Computed values

| compound | space group | system | theory | remark | result |
|---|---|---|---|---|---|
| Pt3ZrSi4 | No. 6 | - | PBEsol | - | shortest Pt–neighbor distance in the first coordination shell 2.409 angstrom; maximum first-shell bond length around platinum 3.060 angstrom |
| Sn2SeCTe5 | No. 156 | at 2 GPa | LDA | - | theoretical band gap 0.0 eV |
| Zr2HfN3 | No. 10 | -0.75% equibiaxial strain in (001) | PBE | - | maximum first-shell bond length around nitrogen 2.318 angstrom; out-of-plane strain ε_⊥ for the (001) orientation 0.643 % |
| Ga4In3As3Sb4 | No. 160 | uniaxial strain ε = -1.5% along [0001] | PBE | - | strain energy E_s 1.805 meV/atom; σ (uniaxial, tension positive) -1.285 GPa |
| Ga2AlScO6 | No. 8 | - | PBEsol | - | m_e* 0.34 m_e |
| tantalum arsenide (TaAs) | No. 187 | - | optB88-vdW | - | atomic volume 18 A^3/atom |
| WLiO2 | No. 166 | - | LDA | doubtful | average Fermi velocity 8.347 10⁵ m/s |
| ordered ZnS0.5Se0.5 | No. 156 | at 1.5 GPa | PBE+D3 | - | atomic volume 21 A^3/atom |
| Ca3Hf3Sn2C2 | P-4m2 | - | r2SCAN | - | atomic volume 21 A^3/atom |
| YAuK2Cl6 | No. 225 | with the lattice vectors of K2AuSbCl6 | LAK | doubtful | m_e* 0.43 m_e |
| SnGeSeTe | No. 26 | - | r²SCAN+rVV10 | - | m_e* 0.23 m_e |
| Al4Ga2AsPSb4 | No. 156 | biaxially strained by -2.4% in the (0001) plane, cell otherwise fixed | PBE0@PBE | - | theoretical band gap 1.5 eV |